Calculated properties

r2SCAN-D4//ωB97X-D3(BJ) gives the gas-phase dissociative ionization e⁻ + MoI → Mo + I⁺ + 2 e⁻ (remark: not checked against measurements; includes a large, rough spin-orbit shift) a thermochemical reaction threshold ΔE(0 K) of 12.93 eV. r2SCAN on r2SCAN+rVV10 geometries predicts that a free-standing (-101) film of 8 cation layers cut from monoclinic (P21/c) HfO2 (with 3 × (O replaced by NH) on each face per 35 Å² cell) (remark: not checked against measurements) has a surface energy σ (mean of both faces, relative to the crystal and free NH3 and H2O at 0 K) of 3.01 J/m2, an E_form referenced to monoclinic P21/c bulk and free molecular NH3 and H2O at 0 K of 814.3 meV per cation and an energy of reaction of the bare film with NH3 to release H2O, per O replaced by NH (exothermic if negative) of 1.005 eV. RPBE on r2SCAN+rVV10 geometries predicts that a shorted metal-ferroelectric-metal structure of Pca2_1 Hf0.5Zr0.5O2(001) with Mo(110) as top and bottom electrodes (8 cation planes thick, ordered alloy, bcc Mo strained to fit the film, abrupt single-domain model, polarization counted from cubic fluorite, with 1/6 O removed for each outermost cation at its top interface, polarized away from the top interface) (remark: the same calculation in HSE06 missed its lab check) has an electron barrier height for polarization directed away from the interface of 1.50 eV, an electron Schottky barrier height with polarization pointing toward the interface of 1.26 eV, a hole Schottky barrier height with polarization pointing away from the interface of 2.65 eV and a p-type Schottky barrier with polarisation pointing towards the interface of 2.89 eV. HSE06 on r2SCAN geometries predicts that an O atom (bonded to 1 In and 3 Zn at 1.97 to 2.16 Å) in amorphous In-Zn oxide (In:Zn = 1:5) (defect-free, quenched sample 1) (remark: such values missed their lab check; a learned potential made the glass) has a ¹⁷O quadrupole coupling constant (C_Q) of -2.86 MHz. r2SCAN+rVV10//rev-vdW-DF2 predicts that CH3CH(CH3)N adsorbate on CoSi2(111), Si-terminated (remark: the same calculation in rev-vdW-DF2 missed its lab check) has an E_f [CH4(g)/NH3(g)/H2(g) reference] of 2.24 eV. r2SCAN+rVV10 gives initially bare cubic TaN(100) after substitution of 5.2 N per nm², each by 3 Cl (surface area of 0.77 nm² per cell) (remark: a rebuilt layer, which a real surface needn't reach; from a provisional projection; r2SCAN+rVV10's magnetism here may be an artefact; the slab may be too thin; the starting surface has a lower form) a back-bond strength as mean ICOHP before modification, Ta–N bonds that stay intact at surface Ta bonding to 1 added Cl of -3.87 eV and an avg. ICOHP (Ta–N back bonds, intact), after modification, surface Ta bound to 1 added Cl of -3.89 eV. PBE0-D3(BJ) on r2SCAN+rVV10 geometries gives a-HfSiO4 (over 5 supercells of 108 atoms each) (remark: a learned potential made the glass) a computed median Γ–Γ gap including band-tail levels of 6.60 eV. PW6B95-D3(BJ)//ωB97X-D3(BJ) gives the gas-phase reaction Hf(CH3O)(MeCp)2(CH3) + cyclo[NHSiH2NHSiH2] → Hf(cyclo[NSiH2NHSiH2])(CH3O)(MeCp)(CH3) + MeCpH (second reactant: a molecular model of a silazane ring of two Si; surface modeled: silicon nitride; MeCpH: 1-methylcyclopentadiene) (remark: not checked against measurements; a structure keeps a stray imaginary mode) a ΔH‡ (298 K, singlet path, vs. separated reactants) of 109.5 kJ mol⁻¹.